First-principles data

reaction Ir(CH2CH)(acac)* → Ir(acac)* + CH2CH* on Ir(100), acac: acetylacetonate / rev-vdW-DF2 / length of the breaking Ir-C bond in the transition state 2.45 Å / rigid-slab imaginary frequency at the first-order saddle point, given as a positive number 230 cm^-1 / net charge on the adsorbate at the saddle point (Bader partitioning) -0.08 e / ZPE correction to the forward barrier -0.06 eV